Computed values

According to PET-MAD-S 1.6+D3(BJ) (machine-learned potential), 3R-MoSe₂ has a lowest Γ-point phonon frequency excluding acoustic modes (imaginary reported as negative) of 159.9 cm⁻¹.
According to PW91, cubic Laves phase LaAl₂ (space group #227) (remark: without LO-TO splitting) has a highest phonon wavenumber at q = 0 (without LO–TO splitting) of 310 cm⁻¹.